First-principles data

Calculations on YTaO4 (I-4m2) with DFT (PBE) (remark: doubtful) yield a CBM effective mass of 0.50 m_0.
With DFT-LDA, we obtain for orthorhombic AlGaPAs (Pmm2, no. 25) (3 + 3 superlattice) a CBM effective mass of 0.30 m_0.
With MS2, we obtain for tetragonal CsSnClI2 (P4/mmm, no. 123) a CBM effective mass of 0.07 m_0.
With r2SCAN meta-GGA, we obtain for LiSbSe2 (Pmmn) (remark: doubtful) a CBM effective mass of 0.05 m_0.
With revPBE+D3(BJ), we obtain for tetragonal CsRbSe (P4/nmm, no. 129) (1 + 1 superlattice) a CBM effective mass of 0.47 m_0.
With DFT (PBEsol), we obtain for orthorhombic CsRbCu2S4 (Amm2, no. 38) (1 + 1 superlattice) a CBM effective mass of 0.91 m_0.
With revPBE, we obtain for tetragonal AlGaP2 (P-4m2, no. 115) (2 + 2 superlattice) (remark: doubtful) a CBM effective mass of 0.34 m_0.
With DFT (PBE), we obtain for rhombohedral Sb2FeGaO6 (R3, no. 146) (remark: not the ground state; doubtful) a CBM effective mass of 2.84 m_0.
Calculations on NaCl-type SrS with r2SCAN+D3(BJ) yield a CBM effective mass of 0.42 m_0.
Calculations on monoclinic RbNaH2O2 (Pm, no. 6) with RPBE yield a CBM effective mass of 0.55 m_0.
With r2SCAN meta-GGA, we obtain for InAlPSb (P3m1) a CBM effective mass of 0.09 m_0.
Calculations on orthorhombic CsRbO2 (Pmmn, no. 59) (3 + 3 superlattice) with DFT (PBE) yield a CBM effective mass of 0.62 m_0.
Calculations on calcite-type CdCO3 with PW91 yield a CBM effective mass of 0.59 m_0.
With rev-vdW-DF2, we obtain for tetragonal PbZnO2 (P4mm, no. 99) (remark: doubtful) a CBM effective mass of 0.77 m_0.
With DFT (PBE), we obtain for Zn2STe (P3m1) (remark: doubtful: the gap is so narrow that the bands may be inverted) a CBM effective mass of 0.12 m_0.
Calculations on tetragonal SrTiO3 (P4mm, no. 99) with mBJ yield a CBM effective mass of 0.83 m_0. Measurements on SrTiO3 (Pm-3m) find an electron mass of 1.3 m_e (density-of-states, degenerate n-type, Schottky barrier tunnelling).